compound & case & method & remark & result \\
\hline
Si–Pd pair (neutral atoms, isolated) & lowest electronic state found, relative to the separated-atom limit & scalar-relativistic Hartree-Fock & not checked against measurements & pair interaction energy at an interatomic distance of 1.1 Å 61.10 eV; pair interaction energy at an interatomic distance of 1.2 Å 37.19 eV; pair interaction energy at an interatomic distance of 1.3 Å 22.61 eV; pair interaction energy at an interatomic distance of 1.4 Å 13.59 eV; pair interaction energy at an interatomic distance of 1.5 Å 7.941 eV; pair interaction energy at an interatomic distance of 1.6 Å 4.372 eV \\
N–Y pair (neutral atoms, isolated) & lowest electronic state found, relative to the separated-atom limit & scalar-relativistic CCSD(T) & not checked against measurements & pair interaction energy at an interatomic distance of 1 Å 38.41 eV; pair interaction energy at an interatomic distance of 1.1 Å 20.85 eV; pair interaction energy at an interatomic distance of 1.2 Å 10.46 eV; pair interaction energy at an interatomic distance of 1.3 Å 4.222 eV; pair interaction energy at an interatomic distance of 1.4 Å 0.444 eV; pair interaction energy at an interatomic distance of 1.5 Å -1.802 eV \\
He–O pair (neutral atoms, isolated) & lowest electronic state found, relative to the separated-atom limit & scalar-relativistic r2SCAN & not checked against measurements & pair interaction energy at an interatomic distance of 1.2 Å 2.578 eV; pair interaction energy at an interatomic distance of 1.3 Å 2.209 eV; pair interaction energy at an interatomic distance of 1.4 Å 1.504 eV; pair interaction energy at an interatomic distance of 1.5 Å 1.018 eV; pair interaction energy at an interatomic distance of 1.6 Å 0.684 eV; pair interaction energy at an interatomic distance of 1.8 Å 0.302 eV \\
an isolated pair of neutral Ca and In atoms & lowest electronic state found, relative to the separate atoms & scalar-relativistic LDA & not checked against measurements & pair interaction energy at an interatomic distance of 2 Å 3.328 eV; pair interaction energy at an interatomic distance of 2.2 Å 1.182 eV; pair interaction energy at an interatomic distance of 2.4 Å 0.091 eV; pair interaction energy at an interatomic distance of 2.6 Å -0.390 eV; pair interaction energy at an interatomic distance of 2.8 Å -0.806 eV \\